{"formula": "Mg2SiO4", "sg": "I-42d, No. 122", "xc": "r²SCAN", "shear modulus [GPa]": 40, "Young's modulus [GPa]": 99, "measured": "Mg2SiO4 (gamma): shear modulus 119 GPa; Mg2SiO4 (orthorhombic, Pnma): Young's modulus 201 GPa (polycrystal, 293 K)"}
{"formula": "Na4MgWO6", "sg": "C2/c, No. 15", "xc": "r2SCAN+rVV10", "shear modulus [GPa]": 66, "Young's modulus [GPa]": 162}
{"formula": "Ca5TeS4", "sg": "R-3m, No. 166", "xc": "r2SCAN+rVV10", "shear modulus [GPa]": 40, "Young's modulus [GPa]": 98}
{"formula": "ThCN", "sg": "C2/m, No. 12", "xc": "r²SCAN", "shear modulus [GPa]": 37, "Young's modulus [GPa]": 99}
{"formula": "VOF", "sg": "P1, No. 1", "xc": "r2SCAN+U", "shear modulus [GPa]": 80, "Young's modulus [GPa]": 207}
{"formula": "CdTeO2F2", "sg": "Cmcm, No. 63", "xc": "r²SCAN", "shear modulus [GPa]": 19, "Young's modulus [GPa]": 51}
{"formula": "MoB2O6", "sg": "P1, No. 1", "xc": "r²SCAN", "shear modulus [GPa]": 30, "Young's modulus [GPa]": 72}
{"formula": "Fe3CuAl2", "sg": "Amm2", "xc": "GGA-PBEsol", "shear modulus [GPa]": 74, "Young's modulus [GPa]": 192}
{"formula": "MnPdPt", "sg": "I4/mmm", "xc": "r²SCAN", "shear modulus [GPa]": 73, "Young's modulus [GPa]": 193}
{"formula": "MoFe3Al6Si2", "sg": "P4/mmm, No. 123", "case": "no spin", "xc": "r²SCAN", "shear modulus [GPa]": 124, "Young's modulus [GPa]": 300}
{"formula": "MgMnSiO4", "sg": "Pnma", "xc": "r2SCAN+U+rVV10", "shear modulus [GPa]": 64, "Young's modulus [GPa]": 165}
{"formula": "ZrNbFe3Ga", "sg": "P-3m1, No. 164", "xc": "r²SCAN", "shear modulus [GPa]": 81, "Young's modulus [GPa]": 206}